First-principles data

Q: What does GGA-PBEsol give for Zn substituting for Al (site 1 of 3) in GaAl3O6 in R3 (1 in 12)?
A: The total magnetic moment per cell is 0.999 μB and the largest local magnetic moment (spin contribution) is 0.117 μB.

Q: What does GGA-PBEsol give for an Ag_{Cd} center (site 2 of 5) in Cd5SSe4 in Cm, #8 (1 in 15) (remark: doubtful)?
A: The total magnetic moment per cell is 0.196 μB and the largest local magnetic moment (spin contribution) is 0.024 μB.

Q: What does GGA-PBE give for Sb substituting for Cd (4-fold site) in Cd2AsBr in P3m1 (1 in 18) (remark: doubtful: the moment doesn't fit the electron count, so bands are partly filled on this k-mesh)?
A: The total magnetic moment per cell is 2 μB and the largest local magnetic moment (spin contribution) is 1.383 μB.

Task: estimate the SCAN result for a Bi_{Hf} center in Zr2HfS6 in P-3m1, #164 (1 in 4) (remark: doubtful).
Answer: total magnetic moment per cell 0.106 μB and largest local magnetic moment (spin contribution) 0.014 μB

Q: What does GGA-PBE give for a Pt_{Ge}[0] center in Pt2Ti2GeSi in P-4m2, #115 (under -0.75% of biaxial strain in the (001) plane, 48-atom cell)?
A: The total magnetic moment per cell is 1.999 μB and the largest local magnetic moment (spin contribution) is 0.265 μB.

Task: estimate the vdW-DF-cx result for a neutral Y-on-Ta antisite (site 2 of 2) in YScTa2O8 in P2 (24-atom cell).
Answer: total magnetic moment per cell 2 μB and largest local magnetic moment (spin contribution) 0.379 μB

Q: What does vdW-DF-cx give for a P_{Se} center (site 2 of 3) in Ga3InTeSe3 in P3m1, #156 (1 in 12) (remark: doubtful: the moment doesn't fit the electron count, so bands are partly filled on this k-mesh)?
A: The total magnetic moment per cell is 0.555 μB and the largest local magnetic moment (spin contribution) is 0.094 μB.

Q: What does GGA-PBEsol give for Bi substituting for Pb in tetragonal PbTiO3 in P4mm (1 in 6) (remark: doubtful)?
A: The total magnetic moment per cell is 0.332 μB and the largest local magnetic moment (spin contribution) is 0.061 μB.

Task: estimate the r²SCAN result for a Sn_{Fe} center in FeBi2ScO6 in R3, #146 (1 in 4) (remark: not the ground state).
Answer: total magnetic moment per cell 14 μB and largest local magnetic moment (spin contribution) 3.714 μB

Q: What does GGA-PBEsol give for a v_{Ge}[0] center (site 2 of 3) in a sheet of germanium phosphide (36-atom cell) (remark: doubtful: the moment doesn't fit the electron count, so bands are partly filled on this k-mesh)?
A: The total magnetic moment per cell is 0.999 μB and the largest local magnetic moment (spin contribution) is 0.708 μB.

Task: estimate the GGA-PBE result for H substituting for O in α-Al2O3 in R-3c (1 in 24).
Answer: total magnetic moment per cell 1 μB and largest local magnetic moment (spin contribution) 0.089 μB

Task: estimate the GGA-PBE result for a C_{N} center (next to 1 Al and 4 Sc) in Al2ScN3 in P-3m1, #164 (1 in 18) (remark: doubtful).
Answer: total magnetic moment per cell 0.938 μB